crystal; symmetry; system; functional; unit-cell edge length c [Å]; mass density [g cm⁻³]; mean NN distance [Å]; shortest bond length from Se to its first coordination sphere [Å]; maximum first-shell bond length around selenium [Å]; avg. transverse strain ε_T [%]
PbSn₄Se₅; I4/mmm, No. 139; ε_[100] = -1.2%, uniaxial; PBE; 30.47; 6.362; 3.013; 2.998; 3.107; 0.370